Simulation summary

We ran r2SCAN+rVV10 on a top Al atom (originally bonded to 5 F) carrying 3 HCOO (the surface has 3 F fewer) on α-AlF3 (11-20) surface (surface area of 1.39 nm² per cell) (remark: a state may be metastable) and found that its Bader charge on Al is 2.64 e, its total Bader charge on the ligands is -2.56 e, its Δz of the Al atom (positive outward) is 0.12 Å, its shortest Al–surface bond length is 1.80 Å and its remaining surface coordination of the Al atom, ligands excluded is 3.
When a top Al atom (originally bonded to 3 O) carrying 3 Cl and 1 THF (the surface has 3 H on its O atoms) on clean α-Al2O3(0001) surface (surface area of 1.37 nm² per cell) is calculated with r2SCAN+rVV10 (remark: a state may be metastable), the Bader charge on Al is 2.53 e, the total Bader charge on the ligands is -2.51 e, the Δz of the Al atom (positive outward) is 2.14 Å, the shortest Al–surface bond length is 1.79 Å and the remaining surface coordination of the Al atom, ligands excluded is 1.
We ran r2SCAN+rVV10 on an Al dopant on a Ge site in triclinic Ge4SeS3 [P-1, no. 2] (ordered compound, not a random alloy, Wyckoff site 2i, 3 × S at d_avg = 2.44 Å) and found that its QTAIM charge of the Al atom with the defect in the +1 charge state is 2.32 e, its QTAIM charge of the Al atom with the defect in the 0 charge state is 1.74 e and its QTAIM charge of the Al atom with the defect in the -1 charge state is 1.69 e.
When Al on Cd's site in Mg3CdTe4 [P-43m] (an ordered alloy) is calculated with r2SCAN+rVV10 (remark: this charge state isn't settled), the QTAIM charge of the Al atom with the defect in the +1 charge state is 2.01 e and the QTAIM charge of the Al atom with the defect in the -1 charge state is 0.67 e.